[HSE] Ba2ZnGa4Ge3 (P-4m2), neutral Zn-on-Ga antisite (site 3 of 3), 30-atom cell: density of states within about 0.4 eV of the Fermi level = 0.251 states/eV per atom
[r²SCAN] Ta₂Nb₁₀Sn₃As (Pmmm), Sb replacing Sn (SbSn) (next to 12 Nb), 1 in 6: density of states within about 0.4 eV of the Fermi level = 0.895 states/eV per atom
[r²SCAN+rVV10+SOC] Ba6IrPtAu2 (R3), Hg substituting for Au (site 2 of 2), 25% Hg: density of states within about 0.4 eV of the Fermi level = 0.636 states/eV per atom
[HSE] PdCuAsO (P4/nmm), neutral Pd-on-Cu antisite defect (PdCu), 32-atom cell: density of states within about 0.4 eV of the Fermi level = 0.323 states/eV per atom
[GGA-PBEsol] V₄C₂Si (Cmcm), neutral vanadium monovacancy (v_V) (3-fold site), 42-atom cell: density of states within about 0.4 eV of the Fermi level = 0.586 states/eV per atom
[LDA] BaAg₆In₆ (C2/m), neutral In monovacancy (VIn) (site 2 of 3), 26-atom cell: density of states within about 0.4 eV of the Fermi level = 0.387 states/eV per atom
[r²SCAN] TiTa₂Nb₂C₄ (Cm): density of states within about 0.4 eV of the Fermi level = 0.393 states/eV per atom, energy of mixing from TiNb4C4 and TiTa4C4 in the I4/m structure = -1.915 meV/atom
[r²SCAN+SOC] Sr3Nb4O12 (Im-3), neutral Nb vacancy, 38-atom cell: density of states within about 0.4 eV of the Fermi level = 0.243 states/eV per atom
[optB88-vdW] Pd3NiSn6 (P21/c), neutral Sn vacancy (next to 1 Ni, 4 Pd and 4 Sn), 40-atom cell: density of states within about 0.4 eV of the Fermi level = 0.450 states/eV per atom
[optPBE-vdW] Ni₃O₄ (I4₁/amd) (remark: doubtful: the run may have ended in a false, metastable or unconverged electronic or spin state): density of states within about 0.4 eV of the Fermi level = 0.655 states/eV per atom, largest spin moment on one atom = 0.000 μB
[SG4] Sr₅Ga₅Bi (P6̄m2): density of states within about 0.4 eV of the Fermi level = 0.322 states/eV per atom
[rVV10] PtPdNi₂Si₂ (P4mm), neutral Ni-on-Pt antisite defect (NiPt), 24-atom cell: density of states within about 0.4 eV of the Fermi level = 0.214 states/eV per atom